Calculated properties

When a free-standing (001) film of 6 cation layers cut from antipolar orthorhombic (Pbca) HfO2 (indexed on a 10.0 × 5.2 × 5.0 Å cell, with 5 H2O taken up on each face per 52 Å² cell) is calculated with r²SCAN+rVV10 (remark: not checked against measurements; the bare film is only metastable; some molecules are loosely bound and turn easily; sensitive to the arrangement of H), the ionisation energy change ΔIE from the bare film (bulk band-edge reference, two-face average) is -1.54 eV.